Calculated properties

DFT (PBEsol) predicts that the (11$\bar{2}$0) facet of hexagonal LaZnAsN (P6$_3$mc) (4.0 Å film) has an E$_{surf}$ of 0.78 J/m2. PBEsol+SOC gives tetragonal MgCoNi$_2$N (P4/mmm) a magnetic moment of 0.28 μ_B/atom. DFT (PBEsol) gives neutral H at an interstitial site (H$_{\mathrm{i}}$) in trigonal SrIrRhO$_6$ (P312) (27-atom cell, from the pure elements) (remark: doubtful) a formation energy of -1.12 eV. BLYP gives Ag on the Pb site (AgPb) in trigonal PbHgSSe (P3m1) (1 in 9) (remark: doubtful: it includes the strain energy of another functional's geometry) an energy of substitution of 1.55 eV. rev-vdW-DF2 predicts that the (10$\bar{1}$1) facet of rhombohedral Ti$_3$Nb$_2$Al$_2$ (R$\bar{3}$m) (7.6 Å film) has a WF of 3.79 eV. DFT (PBEsol) predicts that the (110) facet of tetragonal Co$_3$Pt$_5$ (P4/mmm) (7.6 Å film) has a density of electronic states g(E) within roughly 0.2 eV on either side of the Fermi level of 1.305 states/eV per atom, a degree of spin polarisation around E$_F$ of -49.62 % and a largest atomic spin magnetic moment of 2.070 μB. rev-vdW-DF2 predicts that trigonal Nb$_6$CN$_2$ (P$\bar{3}$1m) (remark: doubtful: it includes the strain energy of another functional's geometry) has a heat of formation of -0.93 eV per atom. hybrid DFT (HSE06) predicts that the (100) facet of orthorhombic Ca$_2$Pd$_2$Cu (Immm) (8.5 Å film) (remark: doubtful: it includes the strain energy of another functional's geometry) has an E$_{surf}$ of 0.93 J/m2. SCAN predicts that a neutral O vacancy (VO) in cubic Y$_3$AlO (Pm$\bar{3}$m) (40-atom cell, from the pure elements) (remark: doubtful: it includes the strain energy of another functional's geometry) has a formation energy of 7.09 eV. DFT (r2SCAN) predicts that the (110) facet of tetragonal Ti$_2$Nb$_2$CN$_3$ (P4mm) (8.7 Å film) has an E$_{surf}$ of 1.37 J/m2. DFT (r2SCAN) gives P substituting for O (next to 2 Cu) in Ca2CuO3 (Immm) (1 in 15) (remark: doubtful: the average over energy may be far from the value at the Fermi level itself, and can even change the other way) a density of electronic states g(E) within roughly 0.4 eV on either side of the Fermi level of 0.199 states/eV per atom. DFT (r2SCAN) predicts that the (11$\bar{2}$0) facet of rhombohedral LuCuO$_2$ (R$\bar{3}$m) (5.1 Å film) has an E$_{surf}$ of 1.31 J/m2.